Calculated properties

Formula, Space group, Functional, Lowest zone-center optical phonon frequency (negative if imaginary) [1/cm], Mean high-frequency relative permittivity, Static refractive index n(0) averaged over directions
monoclinic YTaO₄, P2₁/c, DFT-PBE, 54.91, 4.955, 2.226